HSE06 ΔSCF on r2SCAN+rVV10 geometries predicts that a surface Hf atom (bonded to 6 O, and to O of the adsorbate; 1.8 Å below the adsorbate-free surface's top heavy atom; one of 2 alike) beside reacted CF3COOH (split into C2F3O2 (on Hf) and H (on O)) on hydroxyl-covered monoclinic HfO₂(1̄11) with OH densities of 2.3 nm⁻² (terminal) and 2.3 nm⁻² (bridging) (0.76 nm⁻² coverage) (remark: its lab check passed, but had no case like this; other products may be lower; less sure for a transition metal in a compound) has a Hf 4f7/2 relative binding energy (substrate line set to zero) of 0.17 eV.